| Crystal | Symmetry | Method | E_form [eV atom⁻¹] |
|---|---|---|---|
| CuAlSSe | C2/m, #12 | r2SCAN | -0.72 |
| hafnium niobium molybdenum sulfide (HfNb2MoS8) | Imm2, #44 | rev-vdW-DF2 | -1.19 |
| Sb6SeTe8 | P3m1 | rev-vdW-DF2 | -0.14 |
| platinum tin phosphide (Pt5SnP) | P4/mmm, #123 | MACE-MPA-0 (machine-learned potential) | -0.42 |